Simulation summary

| formula | space group | system | method | remark | energy of substitution [eV] |
|---|---|---|---|---|---|
| In2Ge2O7 | Fd-3m | Te substituting for Ge, 1 in 8 | DFT (r2SCAN) | - | 3.79 |
| AgCuGa₄ | P4/mmm | Pb_{Ag}, 1 in every 4 substituted | TM | doubtful: it includes the strain energy of another functional's geometry | 0.75 |
| VZn7 | Fm-3m | Ga substituting for Zn (next to 12 Zn), 1 in 28 | DFT (r2SCAN) | doubtful | -0.10 |
| MgTe₄Y₂ | I4₁/amd | Bi_{Te}, 1 in every 16 substituted | DFT (r2SCAN) | - | 2.63 |
| Al₃As₆GaIn₂ | P3m1 | Ge_{In} (site 2 of 2), 1 in every 8 substituted | r²SCAN+rVV10 | doubtful: it includes the strain energy of another functional's geometry | 1.32 |
| copper(I) tetracyanoborate | P-43m | Re_{Cu}, 1 in every 4 substituted | r²SCAN+rVV10 | - | 4.05 |
| NiAs-type CuSn | - | Ti_{Sn}, 1 in every 16 substituted | DFT (PBEsol) | - | 0.98 |
| HfNi4Si2 | P42/mnm | Sn substituting for Si, 1 in 8 | MACE-MPA-0 (machine-learned potential) | - | 1.96 |
| O₆ScY₃ | R-3 | In_{Sc} (site 1 of 2), 1 in every 4 substituted | DFT (r2SCAN) | - | 5.26 |
| Ca8As5Se | I-4 | Bi substituting for As (site 1 of 2), 1 in 10 | DFT-LDA | doubtful: it includes the strain energy of another functional's geometry | 0.96 |
| AlTi₃Zn | C2/c | Hg_{Al}, 1 in every 6 substituted | DFT-LDA | doubtful: it includes the strain energy of another functional's geometry | 0.11 |
| antifluorite lithium oxide | - | Cr_{Li}, 1 in every 32 substituted | hybrid DFT (HSE06) | doubtful: it includes the strain energy of another functional's geometry | 3.43 |